{"compound": "S3 Sc1 Y1", "space_group": "Pnma, #62", "system": "at T = 600 K", "method": "r2SCAN", "κ_ph ∥ a [W/(m K)]": 0.82, "κ_lat (b axis) [W/(m K)]": 2.1, "κ_L along c [W/(m K)]": 1.1}